First-principles data

Compound & Space group & System & Method & Remark & Result \\
\hline
hexagonal lanthanum oxide & P$\bar{3}$m1 & La-site Ni & r2SCAN with HSE06 band edges & less sure for a partly filled d or f shell; r2SCAN misplaces the host's 4f levels; the host's gap may be too narrow; this method missed its lab check & transition level ε(2-/3-) measured from the VBM 4.11 eV; transition level ε(2-/3-) measured down from the CBM 1.18 eV \\
low-density amorphous structure of InGaZnO$_{4}$ at 4.75 grams per cubic centimetre & - & Zn atom (bonded to 4 O at 1.89 to 2.32 Å), melt-quench model no. 3, without defects & r2SCAN with semicore states & such values missed their lab check; a learned potential made the glass & QCC C_Q for Zn-67 39.5 MHz \\
aqueous half-reaction [Co(C6H5N3)(H2O)5]³⁺ + e⁻ ⇌ [Co(C6H5N3)(H2O)5]²⁺ & - & ligand, in any protonation state: benzotriazole & PBE0-D3(BJ)/SMD//B3LYP-D4 with no outer waters and a literature proton hydration energy & the same calculation in ωB97M-V/SMD missed its lab check; the method's mean absolute error on like measurements is 0.38 V & standard reduction potential vs. SHE 2.62 V \\
thermal ALD of PtSi on Si-terminated PtSi(011) (axes b < a < c) from Pt(CH3)2(cod), then SiH3Cl & - & doses: 10 Pa for 2 s then 100 Pa for 10 s, with 5 s purges, cod: 1,5-cyclooctadiene & a mean-field microkinetic model on rev-vdW-DF2 (worse than guessing on published processes) & this model missed its lab check; growth from the precursor alone may be false; the model has no sink for the precursor's carbon, so any that stays limits growth; some by-products' volatility is assumed; saturation is unsure, as dense layers rebuild the surface; no growth of PtSi, with solid C favoured; that may be false, as this functional puts deposition too far uphill; not yet steady & net growth per cycle (GPC) of Pt at 200 °C 0.00 atoms/nm²; net growth per cycle (GPC) of Si at 200 °C 0.00 atoms/nm² \\
amorphous In-Zn oxide (In:Zn = 1:5) & - & Zn atom (bonded to 4 O; 3.36 Å from the defect) at an O vacancy (charge +2; the missing O was bonded to 4 Zn; nearest metals Zn at 2.0 Å, Zn at 2.4 Å, Zn at 2.4 Å, Zn at 2.5 Å and Zn at 3.2 Å) & DFT-r2SCAN & not checked against measurements; a learned potential made the glass; includes a lasting rearrangement of the glass; without the cell's charged background, about 0.2 eV higher per unit of positive charge; with the core hole its sign may differ & initial-state Zn 1s core-level binding energy shift relative to the Zn average in the defect-free film -0.07 eV; defect-induced initial-state shift in the Zn 1s binding energy of the same atom 0.01 eV \\
initially unpassivated, dimerized germanium (100) in the buckled p(2×2) structure, after adsorbing 6.3 oxygen atoms per nm² & - & 1.28 nm² slab cell & r2SCAN+rVV10 & a rebuilt layer, which a real surface needn't reach; this method missed its lab check on level shifts & VBM position of the slab on the absolute vacuum scale -5.49 eV; CBM of the slab vs. vacuum -5.07 eV \\
β-Si3N4(0001) with 6.0 NH2 and 6.0 NH per nm², after adsorbing 0.7 HCl per nm² & - & 1.50 nm² cell & r2SCAN+rVV10 & - & mean atoms-in-molecules (AIM) charge by Bader partitioning for added H with N coordination number 1 0.49 e; mean H-N bond distance for added H coordinated to 1 N 1.067 Å \\
(101) face of alpha-cristobalite SiO$_{2}$ carrying 4.9 hydroxyls per square nanometre as single silanols & - & surface O atom (bonded to Si, and to Ga of the adsorbate; accepting an H bond from O; 0.4 Å below the adsorbate-free surface's top heavy atom) beside reacted Ga(NMe2)3 (turned into C6H19GaN3 (with H from the slab, on O)), at a coverage of 0.61/nm² & r2SCAN on r2SCAN+rVV10 geometries & other products may be lower & atoms-in-molecules (AIM) charge on O in the ground state -1.50 e; Bader charge of O with the core hole (hole charge included) -0.85 e \\